Compound; System; Method; d(Ga–I) [Å]; Shortest gallium–water bond length [Å]; Length of the longest gallium–water bond [Å]
monocation [GaI2(H2O)4]⁺ in water solution; singlet state, octahedral geometry; B3LYP-D4/C-PCM with no outer waters; 2.657; 2.093; 2.104